DFT results

Task: estimate the ωB97X-D3(BJ) result for gaseous GaCl3(OMe2)⁺ (doublet, cation of: trichloro(dimethyl ether)gallium).
Answer: largest Cl-Ga-O angle 111 degrees